formula	system	method	remark	result
bare (110) face of tungsten	reaction [C4H9S]* + TaCl5 → Cl* + [C4H9S]TaCl4 at a full inhibitor layer of butanethiol (bound by BuSH → C4H9S* + ½ H2; 6.1 per nm²), less one molecule per cell,, surface cell area 1.48 nm²	r2SCAN+rVV10	other bonds change too; the reference layer relaxed to a lower form	Bader charge on the reacting W atom in the transition state 0.13 e; Bader charge on the reacting S atom in the transition state -0.71 e; Bader charge on the reacting Ta atom in the transition state 1.71 e; Bader charge on the reacting Cl atom in the transition state -0.64 e
bare TiN(100)	reaction MoO2(acac)2 → C10H13MoO6* + H* (by C-H scission, on the surface's metal atoms; MoO2(acac)2 = bis(acetylacetonato)dioxomolybdenum) at a full inhibitor layer of butanethiol (bound by BuSH → C4H9S* + ½ H2; 5.6 per nm²), 1.78 nm² cell, gas at 10 Pa	transition-state theory on rev-vdW-DF2//r2SCAN+rVV10	not checked against measurements; from a constrained structure, not a true saddle; its electronic state is in doubt; the final products' energy is unknown; the reference layer relaxed to a lower form; with estimated vibrations	lg(r_net / s⁻¹) per site, competing pathways excluded, T = 150 °C -49.6; lg(r_net / s⁻¹) per site, competing pathways excluded, T = 250 °C -41.2; lg(r_net / s⁻¹) per site, competing pathways excluded, T = 350 °C -35.5